DFT results

Crystal  Symmetry  Theory  Fermi-level DOS projected onto Ti 3d orbitals (per eV per Ti atom)  Fermi-level DOS projected onto Cu 3d orbitals (per eV per Cu atom)  Fermi-level DOS projected onto Ge 4s orbitals (per eV per Ge atom)  Fermi-level DOS projected onto Ge 4p orbitals (per eV per Ge atom)  Fermi-level DOS projected onto As 4s orbitals (per eV per As atom)  Fermi-level DOS projected onto As 4p orbitals (per eV per As atom)
TiCuGeAs  P4/nmm  DFT-r2SCAN  0.52  0.040  0.022  0.11  0.003  0.097